Simulation summary

2H-MoS2 (space group P63/mmc) doped with 2.3×10²¹ cm⁻³ tantalum occupying 12.5% of the molybdenum sites, layered bulk crystal, periodic neutral dopants, pristine r2SCAN+rVV10 cell, no SOC | HSE06 on r2SCAN+rVV10 geometries (remark: not checked against measurements; the band is ill-defined at some k-points) | doped-to-undoped band velocity ratio at the Fermi surface, corrected for supercell band folding 1.07 | fraction of spectral weight remaining in the unfolded band at the Fermi surface (FS) 80 % | Ta-derived fraction of the band at the Fermi level EF 3.4 % | host band weight on the substitution site before doping (at the Fermi surface) 7.7 %
GaN (P63mc) at a doping level of 2.7×10²¹ cm⁻³ (6.25% substitution of Ga by Sn), periodic dopants in the neutral charge state, lattice vectors of the r2SCAN-relaxed undoped host, spin-orbit effects omitted | TASK on r2SCAN geometries (remark: not checked against measurements; the mass is rough, as the band is strongly mixed) | doped-to-undoped band velocity ratio at the Fermi surface, corrected for supercell band folding 0.85